{"formula": "IrCp(CO)2 adsorbed on Ir(111) precovered with 5.6 NH per nm²", "case": "1.61 nm² cell", "xc": "r2SCAN+rVV10//rev-vdW-DF2", "remark": "the same calculation in rev-vdW-DF2 missed its lab check on clean surfaces; the layer rearranges into a lower form than its reference; the layer has a lower arrangement that the search missed; the search may have missed a lower arrangement of the layer", "chemisorption or physisorption energy (negative if bound) [eV]": -2.94}
{"formula": "Pt(MeCp)Me3 adsorbed on a free monolayer of WS2", "case": "coverage 0.72 per nm², intact", "xc": "ωB97M-V//r2SCAN+rVV10", "remark": "not checked against measurements", "E_slab+ads − E_slab − E_ads,free [eV]": -0.70}
{"formula": "HCOOH on Ru(0001) with 11.8 preadsorbed F atoms per nm²", "case": "cell cross-section 1.02 nm^2", "xc": "rev-vdW-DF2", "remark": "this method missed its lab check on clean surfaces", "chemisorption or physisorption energy (negative if bound) [eV]": -1.35, "change in adsorption energy relative to the clean surface (positive = weaker binding) [eV]": -0.51}
{"formula": "SiH₃CH₃* on Ni/Si-terminated NiSi(111) precovered with 6.9 Cl*/nm²", "case": "cell cross-section 1.16 nm^2", "xc": "RPBE//rev-vdW-DF2", "remark": "the same calculation in rev-vdW-DF2 missed its lab check on clean surfaces", "chemisorption or physisorption energy (negative if bound) [eV]": 0.53}
{"formula": "AlH(CH3)2 adsorbed on Al-terminated θ-CuAl2(001) precovered with 2.2 dmap per nm²", "case": "1.83 nm² cell, dmap: 1-dimethylamino-2-propoxide", "xc": "optB88-vdW//rev-vdW-DF2", "remark": "the same calculation in rev-vdW-DF2 missed its lab check on clean surfaces; the layer rearranges into a higher form than its reference, and a lower one may exist", "chemisorption or physisorption energy (negative if bound) [eV]": -1.51}
{"formula": "SiHCl₃/MgO(100), clean surface", "case": "adsorbed as the whole molecule, 0.71 per square nanometre", "xc": "rev-vdW-DF2//r2SCAN+rVV10", "remark": "not checked against measurements; a bond of the surface opens", "E_slab+ads − E_slab − E_ads,free [eV]": -1.22}
{"formula": "CH₃OH/Rh(211) (methylcyclopentadienyl precoverage 1.7 nm⁻²)", "case": "cell cross-section 1.78 nm^2", "xc": "r2SCAN+rVV10//rev-vdW-DF2", "remark": "the same calculation in rev-vdW-DF2 missed its lab check on clean surfaces; the layer has a lower arrangement that the search missed; the slab's lower magnetic state isn't used", "chemisorption or physisorption energy (negative if bound) [eV]": -0.95}
{"formula": "Co(CH₂CHCH₂)(CO)₃/Si-terminated CoSi₂(111) with an Co precoverage of 6.1 nm⁻²", "case": "cell cross-section 1.49 nm^2", "xc": "optB88-vdW//rev-vdW-DF2", "remark": "the same calculation in rev-vdW-DF2 missed its lab check on clean surfaces; a bond is so stretched that an adsorbate may be little more than its pieces", "chemisorption or physisorption energy (negative if bound) [eV]": -2.77}
{"formula": "NiCl2 adsorbed on Al/Ni-terminated NiAl(110) precovered with 7.5 Cl per nm²", "case": "0.94 nm² cell", "xc": "optB88-vdW//rev-vdW-DF2", "remark": "the same calculation in rev-vdW-DF2 missed its lab check on clean surfaces; an adsorbed state may be short-lived", "chemisorption or physisorption energy (negative if bound) [eV]": -2.27, "change in adsorption energy relative to the clean surface (positive = weaker binding) [eV]": 0.82}
{"formula": "GaMe3 adsorbed on GaN(0001), with H on three in four of the top Ga atoms", "case": "coverage 0.95 per nm², intact", "xc": "rev-vdW-DF2//r2SCAN+rVV10", "remark": "not checked against measurements; the slab has an unscreened polarization field; at best metastable, as a reacted form is lower in r2SCAN+rVV10; a bond of the surface opens", "E_slab+ads − E_slab − E_ads,free [eV]": -0.83}
{"formula": "Ru(chd)(CO)3 adsorbed on Al-terminated RuAl(100) precovered with 6.2 CH3 per nm²", "case": "1.61 nm² cell, chd: 1,3-cyclohexadiene", "xc": "optB88-vdW//rev-vdW-DF2", "remark": "the same calculation in rev-vdW-DF2 missed its lab check on clean surfaces", "chemisorption or physisorption energy (negative if bound) [eV]": -0.89, "change in adsorption energy relative to the clean surface (positive = weaker binding) [eV]": 0.52}
{"formula": "Ru(CO)₄ on I-precovered (4.1 I/nm²) Ru/Si-terminated CsCl-type RuSi(110)", "case": "cell cross-section 0.97 nm^2", "xc": "r2SCAN+rVV10//rev-vdW-DF2", "remark": "the same calculation in rev-vdW-DF2 missed its lab check on clean surfaces", "chemisorption or physisorption energy (negative if bound) [eV]": -2.62}